1. Ba2MgPtO6 [Fm-3m], Sn dopant on a Mg site, 1 in every 4 substituted: HSE06 (remark: doubtful: the cells may be in different spin or electronic states, so their differences needn't come from the stated change) energy of substitution -1.17 eV
2. RhGa3(100) surface [P4_2/mnm], 9.7 Å thick film: HSE06 (remark: doubtful: it includes the strain energy of another functional's geometry) surface energy 1.52 J/m2
3. WAlO4 [C2/m], Re dopant on an Al site, 1 in every 8 substituted: r²SCAN a 9.205 Å, unit cell dimension b 5.713 Å, c lattice constant 4.602 Å, average nearest-neighbor distance at the 6-coordinate dopant site 1.999 Å, volume change per atom 1.797 %
4. LaPtGa2Al [Imm2]: PET-OMat-S (machine-learned potential) lowest zone-center optical phonon frequency (negative if imaginary) 64.50 1/cm
5. Ba2AgGa3 [Fmmm]: LDA DOS near E_F (about ±0.4 eV) 0.713 states/eV per atom
6. In5AlAs3Sb3 [Amm2], neutral Al on the Sb site (6-fold site), 24-atom supercell, referenced to the pure elements: HSE06 (remark: doubtful: it includes the strain energy of another functional's geometry) energy of formation 0.79 eV
7. CdZn2S3(010) surface [Cc], 11.7 Å thick film: r²SCAN surface energy 0.50 J/m2
8. IrNi3(110) surface [P4/mmm], 7.3 Å thick film: HSE06 (remark: doubtful: the cells may be in different spin or electronic states, so their differences needn't come from the stated change) magnetization M 0.96 μB/atom